First-principles data

rev-vdW-DF2 gives Pd5Cu3 (space group P4/mmm) a density of states within about 0.2 eV of the Fermi energy of 1.132 states/eV per atom.